At the LDA level, NbSi7N8O4 (P1) (middle pair) shows a total magnetic moment per cell of 2 μB and a largest on-site spin moment of 0.752 μB.
According to AM05, a neutral Ge vacancy (site 1 of 2) in 4H-GeC (P63mc) (32-atom cell) (remark: doubtful) has a total magnetic moment per cell of 0.440 μB and a largest on-site spin moment of 0.207 μB.